an O vacancy with added 2 H near the interface of Al2O3 on Al0.25Ga0.75N(0001) (0.8 Å into the amorphous Al2O3 from interface 1, the Ga face, (0001), of Al0.25Ga0.75N against Al2O3) was studied in HSE (remark: one site in one model; the passivant doesn't stay bonded at the defect; not checked against measurements), where its total detachment energy of 2 H to free atoms at unchanged charge state +1 equals 3.61 eV.
Within HISS, a-In-Ga-Zn-O (In:Ga:Zn = 1:1:2) containing an H_i defect (remark: a learned potential made the glass; the activation energy is too high, to judge by measurements) is found to have a spread (σ) between samples of the long-range migration energy barrier from the most stable site, charge +1 of 0.16 eV.
The (V<sub>Si</sub>–Li<sub>i</sub>) defect complex in diamond cubic Si (space group Fd-3m) (charge +1, spin 1, about C3v symmetry, nucleus: Si with 4 Si at 2.35 to 2.39 Å, 6.68 Å from the atom with the most spin, mean of 3 alike) was studied in DD-PBE0 on HSE06 geometries, where its Voronoi spin population of the atom equals -0.008 electrons.
Within r²SCAN, Cd-doped InAlP<sub>2</sub> (P-4m2, 6.25% of In sites substituted, 6.8×10²⁰ cm⁻³) (ordered alloy, periodic array of neutral dopants, at the undoped r2SCAN lattice, no spin-orbit coupling) (remark: the same calculation in HSE06 missed its lab check) is found to have a computed E<sub>g</sub>(doped) − E<sub>g</sub>(undoped), taken between host-like band edges of -0.029 eV.
Sc-terminated ScSi(010) with one Si atom 5.4 Å below the surface replaced by P (axes c < a < b) was studied in rev-vdW-DF2 (remark: this method missed its lab check on pure metals; run without spin, though it may be magnetic), where its substitution energy of P for Si (P referenced to gas-phase PH<sub>3</sub> minus 3/2 H<sub>2</sub>, Si to solid Si) equals -0.97 eV.
Within HSE, a Be<sub>In</sub> center in cubic In<sub>2</sub>O<sub>3</sub> (charge +1, spin 1, on the In site with 6 O at a mean 2.19 Å, about C1 symmetry, nucleus: In with 6 O at 2.12 to 2.27 Å, 2.23 Å from the atom with the most spin) (remark: a lower, rearranged state exists; the isotropic part lacks core polarization) is found to have a smallest-magnitude principal value of the ¹¹⁵In hyperfine tensor of -35.2 MHz, an intermediate-magnitude principal value of the ¹¹⁵In hyperfine tensor of -36.3 MHz and a ¹¹⁵In hyperfine A-tensor eigenvalue with the largest absolute value of -39.5 MHz.
GaP (F-43m) with O on 6.25% of the P sites (1.5×10²¹ cm⁻³) (periodic array of neutral dopants, at the undoped r2SCAN lattice, no spin-orbit coupling) was studied in HSE06 on r²SCAN geometries (remark: not checked against measurements), where its computed mean energy of the in-gap dopant band (majority spin, VBM = 0) equals 1.60 eV, its computed offset from the valence band maximum to the bottom of the majority-spin in-gap dopant band equals 0.94 eV, its computed upper edge of the majority-spin impurity band in the gap, measured from the valence band maximum equals 1.76 eV, its majority-spin in-gap impurity band (IB) filling factor equals 75 %, its proportion of the impurity-induced majority-spin gap states residing on oxygen equals 9 % and its projection of the spin-up (majority) in-gap impurity band onto the atoms adjacent to O equals 40 %.
F diffusion along the coincidence interface of Rh(111) with bcc Ta(110) (matched at 6:5 surface cells, rotated by 19.5°, Ta strained by -0.4% and -2.4%) was studied in GGA-PBEsol (remark: the same calculation in r2SCAN missed its lab check; an idealized interface; metastable, as the host can rebuild around the defect; may depend on the cell's width; the defect probably lies lower away from the interface), where its activation energy in the easiest direction minus the bulk value equals -1.95 eV and its activation energy in the easiest direction minus the bulk value, plus the segregation energy equals -3.48 eV.
Within LAK on r²SCAN geometries, a Ga atom (bonded to 5 O; 3.36 Å from the defect) at an O vacancy holding one H (charge +1; as H on metal; the missing O was bonded to 1 In and 3 Ga; nearest metals Ga at 1.9 Å, Ga at 1.9 Å, Ga at 2.2 Å, In at 2.3 Å and Ga at 3.4 Å) in a-In-Ga-O (cation ratio In:Ga = 1:2) (remark: such values missed their lab check; a learned potential made the glass) is found to have a NQCC C_Q for Ga-71 of 14.6 MHz.
Within r²SCAN+rVV10, the band of the umbrella of CH3 bonded to Si (3 modes per cell) at the reacting site before the step O-SiMe3* + AlMe2(OiPr) → O-AlMe(OiPr)* + SiMe4 (earlier: SiMe3(NMe2) binds at O-H and loses NMe2 as HNMe2) on α-cristobalite SiO<sub>2</sub>(101) with a single-silanol density of 4.9 nm⁻² (1.6 nm² cell) (remark: such values missed their lab check in r2SCAN+rVV10) is found to have a minimum harmonic wavenumber among the band's modes of 1268 cm-1 and an upper end of the band's harmonic frequency range of 1279 cm-1.
A surface O atom (bonded to 2 H and Zn; donating 2 H bonds to O; 0.6 Å above the adsorbate-free surface's top heavy atom) beside intact adsorbed hexafluoroacetylacetone (enol) on hydroxylated (0001) surface of wurtzite ZnO with 5.6 bridging OH groups per nm² (coverage 0.92 per nm²) was studied in r²SCAN+rVV10 (remark: the slab has an unscreened polarization field; a bond of the surface opens), where its interatomic distance between bonded O and H atoms equals 1.00 Å, its interatomic distance between bonded O and Zn atoms equals 2.04 Å and its shortest H···O distance as hydrogen-bond donor equals 1.69 Å.
Within harmonic transition-state theory on RPBE//rev-vdW-DF2, the conversion of adsorbed MoI<sub>4</sub> and adsorbed SiCl<sub>3</sub> into adsorbed MoI<sub>3</sub> and adsorbed SiCl<sub>3</sub>I on Si-terminated Mo<sub>5</sub>Si<sub>3</sub>(110) (remark: only an estimate, as no saddle converged) is found to have a log10 k<sub>fwd</sub> (s⁻¹ per site, unit coverages) at 200 °C of -13.1, a log10 k<sub>fwd</sub> (s⁻¹ per site, unit coverages) at 300 °C of -8.2, a log10 k<sub>fwd</sub> (s⁻¹ per site, unit coverages) at 400 °C of -4.8 and a base-10 logarithm of the per-site reverse rate constant in s⁻¹ at 300 °C and unit coverages of -14.1.
Within G0W0@ωB97X-D3(BJ)//ωB97X-D3(BJ), gaseous [LiBr]2 (name: lithium bromide dimer) is found to have an electron binding energy of occupied level 1, numbered downward from the highest with degenerate levels taken together of 10.1 eV.
A random O atom in amorphous Ga-Zn oxide (Ga:Zn = 2:1) (defect-free) was studied in r²SCAN with half a core hole (remark: such values missed their lab check; a learned potential made the glass), where its dispersion (1 s.d.) of oxygen K-edge X-ray absorption centroids across 64 sites equals 0.22 eV, its O K-edge XAS centroid (528–548 eV, 1 eV broadening, calibrated to the measured ZnO peak), averaged over the 30 sites bonded to 2 Ga and 1 Zn equals 539.19 eV, its O K-edge XAS centroid (528–548 eV, 1 eV broadening, calibrated to the measured ZnO peak), averaged over the 4 sites bonded to 2 Ga and 2 Zn equals 539.20 eV, its O K-edge NEXAFS centroid position (528 to 548 eV, broadened by 1 eV, energy axis calibrated on the experimental ZnO peak, mean of the 18 absorbing sites with a first coordination shell of 3 Ga) equals 539.36 eV, its O K-edge XAS centroid (528–548 eV, 1 eV broadening, calibrated to the measured ZnO peak), averaged over the 7 sites bonded to 1 Ga and 2 Zn equals 539.06 eV and its O K-edge XAS centroid (528–548 eV, 1 eV broadening, calibrated to the measured ZnO peak), averaged over the 4 sites bonded to 1 Ga and 3 Zn equals 539.04 eV.
Within r²SCAN, the 13 O atoms (those within 4 Å of the defect) at an O vacancy (charge +2; the missing O was bonded to 1 In and 2 Ga; nearest metals Ga at 1.8 Å, In at 1.9 Å, Ga at 2.9 Å, Ga at 3.2 Å and In at 3.7 Å) in a-In-Ga-O (cation ratio In:Ga = 1:1) (remark: not checked against measurements; a learned potential made the glass; without the cell's charged background, about 0.2 eV higher per unit of positive charge) is found to have a mean O 1s binding energy shift in the initial-state approximation, relative to the same atoms without the defect of 0.07 eV.
Within r²SCAN+rVV10//rev-vdW-DF2, the reaction Hf(N(CH3)2)(NH3)(Cp)* → Hf(N(CH3)2)(Cp)* + NH3* on Hf/N-terminated HfN(100) (remark: the same calculation in rev-vdW-DF2 missed its lab check) is found to have a forward barrier E<sub>a</sub>,fwd, referenced to the adsorbed reactant of 0.33 eV.
The ligand transfer F* + SiCl2(CH3)2 → Cl* + SiFCl(CH3)2, which hands Cl to a top Ga atom (originally bonded to 6 F) on hexacoordinate site on the (01-12) face of GaF<sub>3</sub> (2.01 nm² cell) was studied in r²SCAN+rVV10 (remark: not checked against measurements), where its initial-state adsorption energy E<sub>ads</sub> (negative values indicate binding) equals -1.11 eV, its net reaction energy including product desorption, relative to the separated reactants equals -0.68 eV, its reaction energy from the separated reactants to the adsorbed products, before desorption equals -1.96 eV and its energy to desorb the gaseous product equals 1.27 eV.
a-Al-Sn-Zn-O (Al:Sn:Zn = 1:2:4) containing an H_i defect (mean over sites, Fermi level at the conduction band minimum, against ½H2) was studied in HISS (remark: a learned potential made the glass; not checked against measurements; some of its traps are shallow in r2SCAN, and may ionise in a larger cell), where its formation energy at charge -1 equals -0.31 eV.
Within LAK on r²SCAN geometries, GaAs (space group F-43m) doped with 3.4×10²⁰ cm⁻³ Sb occupying 1.56% of the As sublattice (periodic array of neutral dopants, at the undoped r2SCAN lattice, no spin-orbit coupling) (remark: not checked against measurements) is found to have a computed energy gap of the pure host crystal of 1.416 eV and a computed gap between occupied and unoccupied bands of the doped supercell at the sampled k-points of 1.404 eV.
The band of the rock of CH3 bonded to N (the 2nd highest in wavenumber of 4 such; one mode per cell) at the reacting site after the step SiMe3(NMe2) → SiMe3* + NMe2* on bare gold (111) substrate (1.2 nm² cell) was studied in rev-vdW-DF2 (remark: such values missed their lab check in r2SCAN+rVV10; the real surface's full reconstruction is left out; the product may have lower forms), where its harmonic frequency equals 1083 cm-1.
Within RPBE ΔSCF on r²SCAN+rVV10 geometries, a surface W atom (bonded to 10 W, and to N of the adsorbate; 0.2 Å above the adsorbate-free surface's top heavy atom; one of 3 alike) beside intact adsorbed SiH(NMe2)3 on bare W(110) slab (coverage 0.88 per nm²) (remark: its lab check passed, but had no case like this; at best metastable, as a reacted form is lower) is found to have a W 4f7/2 core-level binding energy relative to E<sub>F</sub> (calibrated against one experimental peak) of 31.36 eV and a W 4f7/2 binding energy shift relative to the substrate peak of -0.03 eV.
Within r²SCAN+rVV10, the band of the rock of CH3 bonded to Si (mixed with the antisymmetric Si-C stretch of CH3 bonded to Si; the 2nd highest in wavenumber of 3 such; 2 modes per cell) at the reacting site after the step Ge-H* + SiMe3(NMe2) → Ge-SiMe3* + HNMe2 on Ge(111) with a full monolayer of H in on-top sites (1.2 nm² cell) (remark: not checked against measurements; the product may have lower forms) is found to have a surface-normal component of the infrared intensity per cell of 0.0 km/mol.
an isolated Fe adatom on Ta(110) was studied in RPBE (remark: the same calculation in r2SCAN+rVV10 missed its lab check on metal adatoms; functionals disagree on its spin), where its adsorption energy relative to the free atom (negative = bound) equals -4.001 eV.
Within PBEsol on r²SCAN geometries, V on Re's site in Re (space group P63/mmc) (remark: not checked against measurements) is found to have an E<sub>sol</sub>(V) vs. bulk V of 0.35 eV.
Within r²SCAN, TaAl3 (space group I4/mmm) (D022 structure, under a constant hydrostatic pressure of 8 GPa, in tension along [001], other stresses relaxed, stress and strain counted from the hydrostatic state) is found to have a transverse strain ε_[100] under an applied tensile strain of 15% of -1.7 %.
A Ga atom (with a share of the trapped electrons; neighbours O at 1.88, 1.90 and 2.03 Å; nearest metal Zn at 2.47 Å; 1.57 Å from the defect) at an O vacancy with one H 3.9 Å away (charge -1; as H on metal; the missing O was bonded to 1 Ga and 3 Zn; the metals nearest to the vacant site are Ga at 1.6 Å, Zn at 1.6 Å, Ga at 2.0 Å, Ga at 3.2 Å and Ga at 3.3 Å) in a-InGaZnO (In:Ga:Zn = 1:3:2) was studied in r²SCAN (remark: a learned potential made the glass; it may ionize in a larger cell; metals trap two of the electrons, and in HSE06 such forms are almost never as stable as charge +1), where its sphere-projected s population difference for the same atom (defective minus defect-free) equals 0.15.
Within rev-vdW-DF2, RuF5 on Ru/Si-terminated CsCl-type RuSi(110) precovered with 10.3 H atoms per square nanometre (0.97 nm² cell) (remark: this method missed its lab check on clean surfaces; the layer rearranges into a higher form than its reference, and a lower one may exist; it may split as it lands) is found to have a chemisorption or physisorption energy (negative if bound) of -4.18 eV.
Fe on C's site in C (space group Fd-3m) (charge +1, 1 unpaired electron, no free-carrier scattering, 1e20 defects/cm³) was studied in r²SCAN + T-matrix and Boltzmann transport (remark: this method missed its lab check on dopants that give free carriers; leaves out scattering by the defect's spin or reorientation), where its κ<sub>L</sub> (300 K, defect mass perturbation only) equals 674 W/(m·K) and its lattice thermal conductivity at room temperature with defect scattering from force-constant changes only equals 824 W/(m·K).
Within harmonic transition-state theory on r²SCAN+rVV10//rev-vdW-DF2, the reaction AlH(N(CH3)2)* → Al(N(CH3)2)* + H* on Al-terminated Ni2Al3(10-11) (remark: the same calculation in rev-vdW-DF2 missed its lab check on barriers; an earlier saddle may be higher) is found to have a log10 k<sub>f</sub>(200 °C) in s⁻¹ of 6.6, a log10 k<sub>f</sub>(300 °C) in s⁻¹ of 7.7, a log10 k<sub>f</sub>(400 °C) in s⁻¹ of 8.5 and a base-10 logarithm of the per-site reverse rate constant in s⁻¹ at 300 °C and unit coverages of 8.4.
A Hf atom (bonded to 1 H at 1.90 Å and 7 O at 2.00 to 2.73 Å; bonded to the added H; 1.1 Å into the amorphous HfO2 from the interface) at interstitial H (charge -1; 0.2 Å into the amorphous HfO2 from the interface) in a stack of a-HfO<sub>2</sub> on a-Al<sub>2</sub>O<sub>3</sub> was studied in HSE06 ΔSCF (remark: atoms' shifts narrowly missed their lab check; one small model of the interface; includes a wider rearrangement of the stack; the frozen core made Hf's shifts 21% too large in test molecules), where its Hf 4f chemical shift relative to the same atom in the absence of the defect equals -0.65 eV.
a shorted capacitor of wurtzite Al0.75Y0.25N (0001) between Hf-ended HfN(111) electrodes (8 cation planes thick, ordered alloy with zigzag chains of the rarer cation, rock-salt HfN strained to fit the film, abrupt single-domain model) was studied in r²SCAN+rVV10 (remark: not checked against measurements), where its internal electric field along the film normal (positive along the polarization) equals 2.8 MV/cm.
Within LAK on r²SCAN geometries, an O atom (bonded to 2 In and 1 Ga; to 3 In and 1 Ga without the defect; 2.70 Å from the defect) at two interstitial H from a split H2 (charge 0; as one H on metal and a hydroxyl; the metals nearest to either H are In at 1.7 Å, Ga at 2.5 Å, In at 2.7 Å, In at 2.8 Å and In at 3.0 Å) in a-In-Ga-O (cation ratio In:Ga = 2:1) (remark: such values missed their lab check; a learned potential made the glass) is found to have a C_Q (e²qQ/h) of ¹⁷O of 3.20 MHz.